First-principles data

Sc3AlO6 (scandium aluminum oxide) (#6) | PBEsol (remark: doubtful) | conduction-band effective mass 0.92 m₀
Mn3Co3Al2N2 (manganese cobalt aluminum nitride) (#47) | PBE | computed bandgap 0.00 eV
SbGaNAs (#25) | PBE+D3(BJ) | average volume per atom 19.3 Å³/atom
Sn4GeSi7 (#8), uniaxially strained by +2% along [010] | PBEsol | average volume per atom 24.9 Å³/atom